Crystal & Space group & Case & Theory & Outward displacement of the outermost Pd atoms relative to the slab centre [angstrom] \\
\hline
InPd5As & P4/mmm & (112) surface plane, terminated by 2 Pd, with PdInAs beneath & r2SCAN & -0.10 \\